DFT results

## NaLi₂Sb (sodium lithium antimonide) (R3m)
MACE-MPA-0 (machine-learned potential) results
bulk modulus: 23 GPa

## Ga₅AlP₄As₂ (P3m1)
GFN1-xTB (tight binding) results
bulk modulus: 58 GPa

## Ca-Mg compound CaMg₇ (P6̄m2)
PET-OMAD-S (machine-learned potential) results
bulk modulus: 31 GPa

## NaLiSeO₄ (I4̄)
SevenNet-l3i5 (machine-learned potential) results
bulk modulus: 31 GPa

## CaMg₂NBi (P4/mmm)
DFT (PBEsol) results
bulk modulus: 70 GPa

## InAl2PBi2 (P3m1)
DFT (PBEsol) results
bulk modulus: 48 GPa

## RbKO (rubidium potassium oxide) (F4̄3m)
DFT-LDA results
bulk modulus: 36 GPa

## Ir-Mg-Al compound Ir₂MgAl (P4/mmm)
PET-OMat-S (machine-learned potential) results
bulk modulus: 174 GPa

## Ti-Au-Rh compound Ti₃AuRh₂ (P4/mmm)
DFT (PBEsol) results
bulk modulus: 187 GPa

## Ag₂Au₂SnPbO₄ (C2)
MACE-MPA-0 (machine-learned potential) results
bulk modulus: 36 GPa

## BaLiIn3 (I-4m2)
r2SCAN meta-GGA results
bulk modulus: 35 GPa

## MgCd₄Se₅ (magnesium cadmium selenide) (I4̄)
DFT (PBEsol) results
bulk modulus: 51 GPa